DFT results

We ran LC-ωPBE on Hg3Se2Te [P3m1] and found that its calculated minimum direct band gap is 3.760 eV.

We ran r2SCAN on Al2BP3 [P3m1] (-1.5% equibiaxial strain in (0001), other strain components zero) and found that its calculated minimum direct band gap is 1.699 eV.